First-principles data

Task: estimate the ωB97M-V//ωB97X-D3(BJ) result for the gas-phase ligand exchange W((CH3)3CN)2(N(CH3)2)2 + Si2H6 → WH((CH3)3CN)2(N(CH3)2) + CH3N(CH3)SiH2SiH3 (remark: not checked against measurements).
Answer: activation enthalpy at 298 K (from separated reactants, singlet path) 39.1 kJ/mol

Task: estimate the CCSD(T)//ωB97X-D3(BJ) result for Ni(CO)₃ + H₂S → NiH(SH)(CO)₃ (gas phase, oxidative addition) (remark: the same calculation in ωB97M-V missed its lab check on activation energies; a large T1 diagnostic; its basis overbinds saddles with such heavy atoms, so the barrier is probably too low).
Answer: activation enthalpy at 298 K (from separated reactants, singlet path) 80.3 kJ/mol

Task: estimate the PBE0-D3(BJ)//ωB97X-D3(BJ) result for the gas-phase ligand exchange SiH3N(CH3)2 + Si(CH3)3(N(CH3)2) → SiH2(N(CH3)2)2 + SiH(CH3)3 (remark: not checked against measurements; part of the path wasn't followed, so the barrier may be higher).
Answer: activation enthalpy at 298 K (from separated reactants, singlet path) 93.6 kJ/mol

Q: What does r2SCAN-D4//ωB97X-D3(BJ) give for the protolytic cleavage of a ligand from InCl₃ by CH₃C(O)OH yielding In(CH₃C(O)O)Cl₂ and HCl in the gas phase (remark: the same calculation in ωB97M-V missed its lab check on activation energies; the saddle lies below the separated products)?
A: The activation enthalpy at 298 K (from separated reactants, singlet path) is -20.0 kJ/mol.

Q: What does r2SCAN-D4//ωB97X-D3(BJ) give for the gas-phase abstraction Ru(MeCp)2 + OH → Ru(cyclo[C(CH2)CHCHCHCH])(MeCp) + H2O (remark: the same calculation in ωB97M-V missed its lab check on activation energies)?
A: The activation enthalpy at 298 K (from separated reactants, doublet path) is -40.5 kJ/mol.

Q: What does PW6B95-D3(BJ)//ωB97X-D3(BJ) give for the homogeneous gas-phase protolytic reaction between SiH₂Cl₂ and CH₃C(O)OH producing SiHCl₂OC(CH₃)(O) and H₂ (remark: the same calculation in ωB97M-V missed its lab check on activation energies)?
A: The activation enthalpy at 298 K (from separated reactants, singlet path) is 71.3 kJ/mol.

Q: What does PBE0-D3(BJ)//ωB97X-D3(BJ) give for Cu(Me-amd)(g) + CH₃(g) → Cu(CH₃NC(CH₂)NCH₃)(g) + CH₄(g) (Me-amd: N,N'-dimethylacetamidinate) (remark: the same calculation in ωB97M-V missed its lab check on activation energies)?
A: The activation enthalpy at 298 K (from separated reactants, doublet path) is 27.1 kJ/mol.

Q: What does PW6B95-D3(BJ)//ωB97X-D3(BJ) give for the protolytic cleavage of a ligand from Co(CH₂CHCH₂)(CO)₃ by HN(CH₃)₂ yielding Co(N(CH₃)₂)(CO)₃ and CH₃CHCH₂ in the gas phase (remark: the same calculation in ωB97M-V missed its lab check on activation energies)?
A: The activation enthalpy at 298 K (from separated reactants, singlet path) is 100.6 kJ/mol.

Q: What does PBE0-D3(BJ)//ωB97X-D3(BJ) give for the gas-phase abstraction Al(CH3CH(CH3)O)(CH3)2 + CF3 → Al(CH3CH(CH3)O)(CH2)(CH3) + CHF3 (remark: the same calculation in ωB97M-V missed its lab check on activation energies)?
A: The activation enthalpy at 298 K (from separated reactants, doublet path) is 19.3 kJ/mol.

Q: What does PW6B95-D3(BJ)//ωB97X-D3(BJ) give for the homogeneous gas-phase protolytic reaction between Ta(CH₃O)₂(NH₂)₃ and NH₃ producing Ta(CH₃O)(NH₂)₄ and CH₃OH (remark: the same calculation in ωB97M-V missed its lab check on activation energies; the saddle lies below the separated products)?
A: The activation enthalpy at 298 K (from separated reactants, singlet path) is 49.8 kJ/mol.

Task: estimate the r2SCAN-D4//ωB97X-D3(BJ) result for Ir(CH₂CHCH₂)(CO)₂ + HI → IrH(CH₂CHCH₂)I(CO)₂ (gas phase, oxidative addition) (remark: the same calculation in ωB97M-V missed its lab check on activation energies).
Answer: activation enthalpy at 298 K (from separated reactants, singlet path) -34.4 kJ/mol

Task: estimate the PW6B95-D3(BJ)//ωB97X-D3(BJ) result for the gas-phase protolysis Ta((CH3)3CN)(N(CH3)2)3 + (CH3)3CNH2 → Ta((CH3)3CNH)((CH3)3CN)(N(CH3)2)2 + HN(CH3)2 (remark: the same calculation in ωB97M-V missed its lab check on activation energies).
Answer: activation enthalpy at 298 K (from separated reactants, singlet path) 13.6 kJ/mol

Task: estimate the PW6B95-D3(BJ)//ωB97X-D3(BJ) result for the gas-phase reaction MoCp2 + SiH(OSiH3)3 → MoH(Si(OSiH3)3)Cp2 (second reactant: a molecular model of a hydride; surface modeled: silica) (remark: not checked against measurements).
Answer: activation enthalpy at 298 K (from separated reactants, triplet path) 2.0 kJ/mol

Q: What does PBE0-D3(BJ)//ωB97X-D3(BJ) give for the protolytic cleavage of a ligand from ReCl₅ by HN(CH₃)₂ yielding Re(N(CH₃)₂)Cl₄ and HCl in the gas phase (remark: the same calculation in ωB97M-V missed its lab check on activation energies; strong spin-orbit coupling is left out)?
A: The activation enthalpy at 298 K (from separated reactants, triplet path) is 4.4 kJ/mol.

Q: What does PBE0-D3(BJ)//ωB97X-D3(BJ) give for the ligand redistribution GaF₃(g) + SiH₂I₂(g) → GaF₂I(g) + SiH₂FI(g) (remark: not checked against measurements)?
A: The activation enthalpy at 298 K (from separated reactants, singlet path) is -43.4 kJ/mol.

Q: What does PBE0-D3(BJ)//ωB97X-D3(BJ) give for the gas-phase ligand exchange SiH(N(CH3)2)3 + Al(CH3)3 → SiH(CH3)(N(CH3)2)2 + Al(N(CH3)2)(CH3)2 (remark: not checked against measurements; a lower saddle may exist)?
A: The activation enthalpy at 298 K (from separated reactants, singlet path) is 25.5 kJ/mol.